compound & space group & theory & remark & mixing enthalpy with respect to I4/mmm Hf2TiN3 and I4/mmm Hf2CrN3 [meV/atom] \\
\hline
hafnium titanium chromium nitride Hf4TiCrN6 & Cmmm, #65 & DFT (PBEsol) & doubtful: it includes the strain energy of another functional's geometry & 3.934 \\